{"compound": "GdLu2Cd3", "space_group": "Cmcm", "method": "DFT-r2SCAN", "largest atomic moment [μB]": 7.38, "magnetisation [T]": 0.63, "size of the spin polarisation at Fermi level [%]": 25, "lead of parallel spins over the best other order [meV per magnetic atom]": 17}
{"compound": "AcGaGe", "space_group": "P3m1", "system": "(11-22) surface", "method": "DFT-r2SCAN", "surface energy [J/m²]": 0.86}